{"compound": "tetragonal Cl₄Cs₂FZn", "space_group": "No. 123", "method": "DFT-r2SCAN", "remark": "doubtful: the cell and its end members may not have kept one structure", "formation energy referenced to the P4/mmm phases of Cs₂ZnF₅ and Cs₂ZnCl₅ [meV per atom]": 25.68}
{"compound": "orthorhombic Cl₃Cs₂F₂Zn", "space_group": "No. 38", "method": "DFT-r2SCAN", "remark": "doubtful: the cell and its end members may not have kept one structure", "formation energy referenced to the P4/mmm phases of Cs₂ZnF₅ and Cs₂ZnCl₅ [meV per atom]": -0.174}